Calculated properties

Formula	Space group	System	Method	Result
orthorhombic La3GeS2	Immm, No. 71	(001)-oriented surface, d_slab = 12.5 Å	PBEsol	electronic density of states near the Fermi level (within about 0.2 eV) 0.348 states/eV per atom
Co7Ti2	-	(001)-cut slab, around 12 angstroms thick, outermost cobalt swapped out for copper	PBEsol	electronic density of states near the Fermi level (within about 0.2 eV) 1.106 states/eV per atom; spin polarization near EF -36.39 %; maximum spin magnetic moment on a single atom 1.223 μ_B